DFT results

According to LC-ωPBE-D3(BJ)/SMD//B3LYP-D4, silicon nitride Si-N scission by OH⁻ with N(CH3)4⁺ (aqueous, cluster model Si(NHSiH3)2(OH)-NHSiH3) (3 further explicit waters, etchant at 1 mol/L, its parts already together, an alternative to the lowest path found, associative path) (remark: this method missed its lab check; ωB97M-V's Si-N barriers are far below those from measured etch rates) has a Gibbs free energy barrier at 25 °C (largest rise from the reactants or any preceding minimum) of 60.8 kJ/mol. According to ωB97M-V//ωB97X-D3(BJ), the gas-phase reaction NiF(OH)⁻ → Ni(OH)⁻ + F (remark: not checked against measurements; a ground state's spin is unsure) has a dissociation energy (T = 0 K) of 5.99 eV. According to HISS, interstitial-type H defect near the boundary of non-crystalline Hf0.5Zr0.5O2 on non-crystalline SiO2 (0.1 Å into the amorphous Hf0.5Zr0.5O2 from interface 1, bonded to 1 O at charge +1, bonded to 1 Hf at charge -1, Fermi level at the VBM of amorphous Hf0.5Zr0.5O2, against H2 molecules) (remark: one site in one model; its depth differs with its charge; not checked against measurements) has an E^f (q = +1) of -3.68 eV. According to PBE0-D3(BJ)//ωB97X-D3(BJ), the dissociative attachment of a free electron to CF3CH2CH3 (gas phase, products CF3CH2CH2⁻ and H) (parent molecule: 1,1,1-trifluoropropane) (remark: not checked against measurements) has a thermodynamic threshold (T = 0 K) of 3.78 eV. At the r2SCAN ΔSCF on r2SCAN+rVV10 geometries level, a surface Ti atom (bonded to 8 Si, and to P of the adsorbate; level with the adsorbate-free surface's top heavy atom) beside intact adsorbed PH3 on clean C54 TiSi2(001) surface (coverage 0.64 per nm²) (remark: its lab check passed, but had no case like this; the thin slab distorts; the surface is metastable, as it has a lower form; at best metastable, as a reacted form is lower) shows a Ti 2p3/2 chemical shift referenced to the substrate's own Ti 2p3/2 line of 0.35 eV, an initial-state contribution to the Ti 2p3/2 core-level shift relative to the substrate peak of 0.63 eV and a final-state contribution to the Ti 2p3/2 core-level shift relative to the substrate peak of -0.28 eV. At the r2SCAN+rVV10 level, Si0.5Ge0.5(100)-(2×1) with Cl-capped dimers (one Cl per dimer atom) and adsorbed HF (coverage 0.82 per nm², intact) (remark: not checked against measurements; one random arrangement of the alloy) shows an energy of adsorption, negative when adsorption is favorable of -0.41 eV. According to CCSD(T)//ωB97X-D3(BJ), the gas-phase dissociative electron attachment e⁻ + SnFI3 → SnFI2 + I⁻ (remark: not checked against measurements) has a thermodynamic threshold (T = 0 K) of -0.62 eV. According to PBE0-D3(BJ)/SMD//B3LYP-D4 with 12 explicit outer waters, the formation of [Ru(C4H4NO2)(H2O)5]²⁺ from [Ru(H2O)6]³⁺ and C4H4NO2⁻ in aqueous solution with release of H2O (ligand, in any protonation state: succinimidate) (remark: the same calculation in ωB97M-V/SMD missed its lab check; the method's mean absolute error on like measurements is 2.2 log units; a structure keeps a stray imaginary mode) has a log K for binding at 25 °C of 15.7. At the HSE level, Ir_Ga in ZnGaInO4 (P2/m) (Ga and Zn ordered in rows, charge +3, spin 1/2, about Cs symmetry, nucleus: In with 6 O at 2.12 to 2.31 Å, 3.71 Å from the atom with the most spin, mean of 2 alike) (remark: the sign means little, as η is near 1) shows a ¹¹⁵In nuclear quadrupole coupling constant of 169 MHz and an asymmetry of the EFG tensor of 1. According to CCSD(T)//ωB97X-D3(BJ), the process CFBrI2(g) + e⁻ → CBrI2(g) + F⁺(g) + 2e⁻ has a thermodynamic threshold (T = 0 K) of 21.57 eV. At the optB88-vdW on rev-vdW-DF2 geometries level, an ordered monolayer of the phosphonic acid C10H6F17O3P (R-PO(OH)2 → RPO3H* + H*, R = 1H,1H,2H,2H-perfluorodecyl, H* on a surface anion) on pristine (111) face of Cu2O (3.23 molecules per nm², 1 per cell) (remark: not checked against measurements; a non-stoichiometric surface may be more stable; includes a rearrangement of the surface) shows a ΔE_rxn per molecule (vs uncoated surface + gas, negative if favourable) of -3.58 eV. At the rev-vdW-DF2 level, PF2 on Si-terminated RhSi(011) in the MnP structure, indexed with b < a < c shows a Bader charge on the adsorbate (net) of 0.04 e, a ΔΦ (after minus before adsorption) at one adsorbate per 1.58 nm² of 0.08 eV and a largest harmonic frequency of the adsorbed species of 790 cm⁻¹.